* alpha-aluminum(III) oxide (space group R-3c), vacant aluminum site adjacent to a carbon-for-aluminum substitution, in its lowest form at each charge: HSEsol (remark: the spin is unsure; not checked against measurements) defect relaxation volume for q = 0 4.5 Å3
* AlF3 (aluminium trifluoride), F PKA, α-AlF3 structure, bonded to 2 Al, 176-atom cell at 0 K, kicked about 3° off [0001], 54° from pointing at a bonded neighbour, on a line that passes 0.8 Å from the F atom 4.1 Å ahead, one trajectory after a recoil of 15.7 eV: r²SCAN molecular dynamics number of surviving Al vacancies 0.00, number of surviving F vacancies 1, number of displaced atoms remaining (interstitial, off-site or antisite) 2, number of replacement atoms (excluding antisites) 0.00, final PKA displacement 2.8 Å
* diamond cubic elemental silicon, substitutional tin atom adjacent to a substitutional gold atom, net spin 2 μB at charge +1 and 1 μB at charge 0: HISS (remark: the spin is unsure; the carrier changes its orbital on the way; from an extrapolated curve; such barriers missed their lab check, and real ones can be far lower) Eb,n (classical, CC diagram, q = +1 before capture) 0.94 eV, classical thermal barrier for hole capture from the 1D configuration-coordinate model, starting charge state 0 0.15 eV
* β-Si3N4(0001) with NH2 at 6.0 × 10¹⁴ cm⁻² and NH at 6.0 × 10¹⁴ cm⁻², reaction N-Zr(NH2)2(NMe2)* + NH3 → N-Zr(NH2)3* + HNMe2 (co-reactant's ligand exchange; following N-H* + Zr(NMe2)4 → N-Zr(NMe2)3* + HNMe2 and then N-Zr(NMe2)3* + NH3 → N-Zr(NH2)(NMe2)2* + HNMe2 and then N-Zr(NH2)(NMe2)2* + NH3 → N-Zr(NH2)2(NMe2)* + HNMe2; the grafted Zr is bonded to one N, one NH and one NH2 of the surface), 1.50 nm² cell: HSE06-D3(BJ)//r²SCAN+rVV10 E_LUMO − E_vac of the slab after reaction, with any gaseous byproduct removed -1.00 eV
* monoclinic zirconium(IV) oxide, tellurium-for-oxygen substitution, charge +1, spin 1/2, on the O site with 3 Zr at a mean 2.09 Å, about C1 symmetry, nucleus: O with 3 Zr at 2.05 to 2.31 Å, 2.64 Å from the atom with the most spin: DD-PBE0 on HSE06 geometries (remark: this charge is never the stable one) ¹⁷O Fermi contact term -19.9 MHz, uniaxial hyperfine constant b of the oxygen-17 nucleus (A∥ = a + 2b) -14.8 MHz, eQV_zz/h at the ¹⁷O nucleus -0.59 MHz, net unpaired spin inside the atomic Voronoi polyhedron 0.094 electrons
* Mo (molybdenum) (space group Im-3m), Ru_Mo–F_Mo pair (with F off-center), 108-site supercell, 3.45 Å apart, on lattice sites 2.73 Å apart, sharing no host neighbours, F beside 5 Mo: r2SCAN relaxation volume change ΔV_rel on pairing -0.2 Å3, largest displacement among the host lattice atoms 0.10 Å, Bader charge on Ru -0.79 e, d_min(Ru-Mo) 2.68 Å, Ru off-site displacement 0.03 Å, Bader charge on F -0.79 e
* hydroxylated (-111) face of monoclinic-phase HfO2 with singly coordinated OH at 2.3 nm⁻² and bridging OH at 2.3 nm⁻², band of the antisymmetric C-H stretch of CH2 bonded to Al and C (mixed with the antisymmetric C-H stretch of CH3 bonded to C; one mode per cell) at the reacting site after the step O-H* + AlEt3 → O-AlEt2* + C2H6, 1.3 nm² cell: PBEsol (remark: not checked against measurements; the product may have lower forms; rough, from few k-points) IR intensity per cell summed over both in-plane directions 2.3 km/mol
* 3C-carborundum (space group F-43m), platinum at an interstitial site, charge +2, no free-carrier scattering, 1e20 defects/cm³: PBEsol (partly with r²SCAN force constants) + T-matrix and Boltzmann transport (remark: the same calculation in r2SCAN missed its lab check on dopants that give free carriers; the defect's scattering is probably a little low; from a small supercell, whose images affect the defect strongly) average inverse phonon lifetime due to defects at 2 THz 15 ns⁻¹, average inverse phonon lifetime due to defects at 3 THz 670 ns⁻¹, average inverse phonon lifetime due to defects at 4 THz 130 ns⁻¹, average inverse phonon lifetime due to defects at 6 THz 82 ns⁻¹, average inverse phonon lifetime due to defects at 8 THz 170 ns⁻¹, average inverse phonon lifetime due to defects at 12 THz 160 ns⁻¹
* V_As defect in the vicinity of the interface between HfO2 and the Ga-terminated (001) surface of GaAs, 4.7 Å into the GaAs from interface 1, the upper cation-terminated (001) face of GaAs against HfO2, at a site bonded to 4 Ga: HSE06 (remark: one site in one model) net spin polarization N↑ − N↓ in charge state +1 0.00 μB, shortest Ga-Ga distance across the vacancy in charge state +1 2.88 Å
* excess oxygen atom in a-Ni50Ta50, mean over cells, without zero-point energy: RPBE on rescaled r²SCAN geometries (remark: not checked against measurements; for H in metallic glasses such barriers are mostly above the measured ones; a learned potential made the glass) activation energy of permeability (per atom, from triplet-state O2 gas) -1.38 eV
* PtCl2(CO)2(ads) → PtCl(CO)2(ads) + Cl(ads) on Si-terminated PtSi(011), axes b < a < c, at an Pt precoverage of 17.7 nm⁻², 1.58 nm² cell: rev-vdW-DF2 (remark: this method missed its lab check on clean surfaces' barriers; the surface itself rearranges) transition-state energy relative to the gas-phase reactant -2.50 eV
* Ru(0001)-(2×2) with 0.25 ML of O in hcp sites, C atom (in CH3Zn; bonded to 3 H and Zn) of reacted ZnMe2 (split into CH3Zn (on Ru) and CH3 (on Ru)), coverage 0.99 per nm²: PBEsol ΔSCF on r²SCAN+rVV10 geometries (remark: its lab check passed, but had no case like this; other products may be lower) C 1s binding energy (referenced to the Fermi level, calibrated to one measured line) 282.97 eV
* aniline adsorbed on GaN(10-10), with one OH on each top Ga and one H on each top N, coverage 1.01 per nm², intact: RPBE-D3//r²SCAN+rVV10 (remark: not checked against measurements) binding energy to the surface (negative if bound) -0.68 eV
* a shorted capacitor of tetragonal (P42/nmc) ZrO2 (100) between Ta-ended TaN(111) electrodes, 8 cation planes thick, clamped to the polar phase's lattice, pseudocubic indices, fourfold axis in the plane along the polar phase's long axis, rock-salt TaN strained to fit the film, abrupt single-domain model: r²SCAN+rVV10 (remark: the same calculation in HSE06 missed its lab check; an electrode reconstructed) electron barrier height averaged over both interfaces 0.52 eV, hole barrier height averaged over both interfaces 4.12 eV
* Mn monomer at an A step (square microfacet) on Os(0001): PBEsol (remark: the same calculation in r2SCAN+rVV10 missed its lab check on barriers) diffusion barrier for hops on the terrace above the step 0.239 eV, hopping activation energy along the base of the step 0.754 eV, step-descent barrier by hopping, from the upper step edge 0.406 eV, step-edge (Ehrlich–Schwoebel) barrier for interlayer hopping, descent saddle minus terrace saddle 0.256 eV
* low-cristobalite SiO2(101) carrying 4.9 single silanol (≡Si–OH) sites per nm², etch step (*O)3SiF + HCl(g) + NH3(g) → (*O)2SiClF + *OH + NH3(g) (HCl breaking the Si-O back bond, with NH3 as the proton's relay), 1.63 nm² cell: rev-vdW-DF2//r²SCAN+rVV10 (remark: r2SCAN+rVV10 missed its lab check on barriers; a better way to the gas may need less; a higher saddle may lie on the way; a proton is already shared or passed in the adsorbed state; the saddle covers only a later part of the step) overall activation barrier including desorption (largest uphill energy difference from any state to a later one) 2.59 eV
* a P vacancy near the interface of HfO2 on In-terminated InP(001), 2.0 Å into the InP from interface 2, the lower cation-terminated (001) face of InP against HfO2, at a site bonded to 4 In, Fermi level at the VBM of InP, against black P: HSE06 (remark: one site in one model; includes a wider rearrangement of the stack; not checked against measurements) formation energy of the defect with charge q = 0 2.71 eV, formation energy of the defect with charge q = -1 3.90 eV
* amorphous In-Zn mixed oxide with a molar In-to-Zn ratio of 2:1, In atom (bonded to 6 O at 2.12 to 2.40 Å), defect-free, quenched sample 4: HSE06 on r²SCAN geometries (remark: such values missed their lab check, which had only other elements; a learned potential made the glass) C_Q(¹¹⁵In) -238 MHz
* HfZrO4 (hafnium zirconate) (space group P-1), beryllium-for-zirconium substitution, an ordered alloy, in the growth that favours it most, with chemical potentials relative to the elements of -4.85 eV for Be and -9.04 eV for Zr: r²SCAN with HSE06 band edges (remark: not checked against measurements) formation energy at the VBM for charge state +2 2.31 eV, formation energy at the VBM for charge state +1 3.04 eV, formation energy at the VBM for charge state -2 6.97 eV, defect formation enthalpy with the Fermi energy at midgap 1.59 eV
* C on Si's site with added F near the interface of nitrided SiO2 on the polar faces of 4H-SiC, 3.2 Å into the 4H-SiC from interface 1, the Si face, (0001), of 4H-SiC against nitrided SiO2: HSE06 (remark: one site in one model; shallow levels aren't counted; the passivant doesn't stay bonded at the defect) equilibrium charge state for EF = E_VBM of 4H-SiC 1 e, stable defect charge in the n-type limit (EF = E_CBM) of 4H-SiC -1 e
* Co (cobalt metal) (space group Fm-3m), kink in the A-type step on the (111) surface, unreconstructed, from the vicinal (659) surface with kinks 8.6 Å apart and terraces 8.1 Å wide: RPBE on rescaled PBEsol geometries (remark: the same calculation in r2SCAN+rVV10 missed its lab check) kink energy 147 meV, estimated mean kink–kink distance for noninteracting thermal kinks at T = 25 °C 37 nm, estimated mean kink–kink distance for noninteracting thermal kinks at T = 200 °C 4.7 nm, estimated mean kink–kink distance for noninteracting thermal kinks at T = 400 °C 1.8 nm
* NiAl (nickel monoaluminide) (space group Pm-3m), under a constant hydrostatic tension of 2 GPa, in tension along [100], other stresses relaxed, stress and strain counted from the hydrostatic state: r2SCAN tensile stress (true) at 30% extension 19.2 GPa, tensile stress (true) at 32.5% extension 22.6 GPa, tensile stress (true) at 35% extension 25.8 GPa, tensile stress (true) at 37.5% extension 28.8 GPa
* the gas-phase abstraction Nb((CH3)3CN)(N(CH3)2)3 + CH3 → Nb((CH3)3CN)(CH3NCH2)(N(CH3)2)2 + CH4: ωB97X-D3(BJ) length of the reacting C–H bond in the first reactant 1.11 Å, C–H Mayer bond order in the first reactant (reacting bond) 0.95, Hirshfeld charge of Nb in the first reactant 0.78 e, q(C) at the reaction center of reactant 1 (Hirshfeld) -0.07 e
* amorphous form of Ga2O3, Ga atom (bonded to 6 O; 3.90 Å from the defect) at interstitial H (charge -1; as H on metal; nearest metals Ga at 1.5 Å, Ga at 2.6 Å, Ga at 2.6 Å, Ga at 2.7 Å and Ga at 3.4 Å): r2SCAN (remark: such values missed their lab check; a learned potential made the glass; usually not the lowest form at this charge) ⁷¹Ga quadrupolar coupling constant C_Q 9.1 MHz, quadrupolar asymmetry 0.74
* cubic yttrium sesquioxide (space group Ia-3), nickel-for-yttrium substitution, on the Y site with 6 O neighbours at a mean 2.28 Å, net spin 1 μB at charge -2 and 0 μB at charge -3, in a metastable form at charge -2: r2SCAN (remark: it has rearranged away from the named sites; the host also self-traps holes; such barriers missed their lab check, and real ones can be far lower) non-radiative hole-capture barrier by Marcus theory, starting from charge state -3 1.82 eV
* Ti5Si3 (space group P63/mcm), Br trapped at a vacancy of Ti, the lowest of the inequivalent Ti sites: PBEsol on rescaled r²SCAN geometries (remark: not checked against measurements; includes the vacancy's move to another kind of site) log₁₀(N_vac/N_host) for a trapped Br fraction of 0.5 at T = 100 °C -6.0, log₁₀(N_vac/N_host) for a trapped Br fraction of 0.5 at T = 400 °C -4.1, log₁₀(N_vac/N_host) for a trapped Br fraction of 0.5 at T = 800 °C -3.1
* sphalerite-structure GaN:(Be,Si) with 16.7 at.% Be and 16.7 at.% Si relative to all cations, stress-free, one quasi-random Ga32Be8Si8N48 cell: r²SCAN+rVV10 effective coordination number (ECN) of Ga 3.9, average bond length of Ga 1.931 Å, effective coordination number (ECN) of Si 4.0, average bond length of Si 1.765 Å, effective coordination number (ECN) of Be 3.8, average bond length of Be 1.789 Å
* C2H5* on Ir(111) at an EtCp precoverage of 1.9 nm⁻², 1.61 nm² cell: rev-vdW-DF2 (remark: this method missed its lab check on clean surfaces; the clean surface's cell may differ in width) change in adsorbate binding energy from the clean surface (positive = weakened, negative = strengthened) 0.03 eV
* amorphous GeSe network, reaction Ge-Se + CH3OH → Ge-OCH3 + H-Se of one molecule with one Ge-Se bond, mean over 3 typical bonds: PBE0-D3(BJ) on r²SCAN+rVV10 geometries (remark: the same calculation in r2SCAN+rVV10 missed its lab check on reaction energies; a learned potential made the glass; many such bonds gave no path; at some sites the search may have missed a lower form; at some sites it includes a lasting rearrangement of the glass) reaction energy relative to the gas-phase molecule and the pristine glass (negative = exothermic) 1.63 eV
* decomposition of Si3H8* into SiH3SiH2SiH2* and H* over Si-terminated C54 TiSi2(111) with CH3CH(CH3)O preadsorbed at 4.4 × 10¹⁴ cm⁻², 1.36 nm² cell: RPBE//rev-vdW-DF2 (remark: the layer has a lower arrangement that the search missed; the saddle has no imaginary mode on a rigid slab; the surface itself rearranges; counts from the reactant's rearranged layer; the top may be too high, as its layer is in a higher form than the reactant's; the search may have missed a lower arrangement of the layer; the barrier may be too low, as DFT didn't follow the whole path) transition-state energy relative to the gas-phase reactant 3.56 eV
* interfacial N dangling bond backed by two Si and one Ga, with F added, in Si3N4 on the polar faces of Al0.25Ga0.75N, 1.1 Å into the amorphous Si3N4 from interface 1, the metal face, (0001), of Al0.25Ga0.75N against Si3N4: HISS (remark: one site in one model; shallow levels aren't counted; a lower structure may be missing; the passivant also bonds to other atoms; the passivant doesn't stay bonded at the defect; the defect moves or rebonds away from this site; a nearby site is lower; a lower state of another sort isn't counted; the carrier is trapped on other atoms nearby) thermodynamically stable charge state for EF at the Al0.25Ga0.75N valence band maximum 2 e, equilibrium charge state with EF at the conduction band edge of Al0.25Ga0.75N -2 e
* reaction NiCl2* + H* → NiCl* + HCl* on Ni-terminated δ-Ni2Si(100) (axes b < a < c) precovered with 11.5 H per nm², 1.05 nm² cell: rev-vdW-DF2 (remark: this method missed its lab check on clean surfaces' barriers; an adsorbed state may be short-lived; the layer rearranges into a higher form than its reference, and a lower one may exist; the path's real top is probably higher; only an estimate, as no saddle converged) reverse activation energy relative to the separately adsorbed products 0.70 eV